Calculated properties

Calculations on TiBr2 adsorbed on Si-terminated C49-TiSi2(021) (axes a < c < b) with rev-vdW-DF2 yield a closest Ti(ads)–Si(surf) contact of 2.49 Å, a nearest-neighbor distance from adsorbate Ti to surface Ti of 3.06 Å, a closest Br(ads)–Ti(surf) contact of 2.89 Å and a maximum Ti-Br bond length within the adsorbate of 2.57 Å.